In2AlGaAs4 (Pm, monoclinic), 1/1 superlattice | HSE06 | computed band gap 1.1 eV
InGaAl2AsP2Sb (Pm, monoclinic), 3/3 superlattice | PBEsol | density 4.260 g/cm³ | mean distance to the nearest neighbour 2.444 Å | lattice constant a 7.071 Å | lattice constant b 4.093 Å | lattice constant c 20.09 Å | β of the conventional cell 90.02 °
HfZrNb2N4 (Pmm2, orthorhombic), 1/1 superlattice | PET-OMat-S (machine-learned potential) | energy of formation -1.4 eV/atom
Fe2Co2PdPtNi2 (Pmmm), 1 + 1 superlattice | PBEsol | density 11.36 g/cm³ | mean distance to the nearest neighbour 2.535 Å | lattice constant a 3.572 Å | lattice constant b 3.598 Å | lattice constant c 7.374 Å | mean distance from Pd to its 12 nearest neighbours 2.558 Å
InGaSeTe, sheet, bilayer, one layer rotated by 180°, Te directly above Se | LDA | computed band gap 1.0 eV
Hf2Zr2CN3 (Cm), 4 + 4 superlattice | PBE | energy of formation -1.7 eV/atom
WTe2, sheet, bilayer, parallel stacking, Te over Te | rev-vdW-DF2 | binding energy of the two layers 0.213 J/m²
In2Ga2P2SbAs (P3m1, trigonal), 1/1 superlattice | PET-MAD-S 1.6 (machine-learned potential) | elastic Debye temperature 270.9 K
HfSe2, sheet, two monolayers stacked with a 180° twist, selenium above deeper-lying selenium | PBE+D3(BJ) (remark: doubtful) | electron affinity 5.0 eV
NiBr2, sheet, bilayer, 180° twist, Br on top of Br | PBE | net moment 0.7 μB/atom
PdNiSi2 (Pmn21, orthorhombic) | LDA | energy of formation -0.5 eV/atom
Hf2SiGeO8 (I-4) | r2SCAN (remark: doubtful) | hole mass (harmonic mean over directions) 1.468 m_e
CdHgZn2Te4 (P3m1), 1 + 1 superlattice | PBEsol (remark: doubtful: the gap is so narrow that the bands may be inverted) | mean electron mass 0.04 m_e
PtS2, sheet, two layers, turned 180°, S over S | PBE+D3(BJ) | electron affinity 4.6 eV
ZnCdSeTe (P3m1, trigonal), 2/2 superlattice | Stillinger-Weber (force field) | volume 28 Å³/atom
InGaSe2, sheet, bilayer, 0° twist, Se at the hollow site | HSE06 | computed smallest direct gap 1.848 eV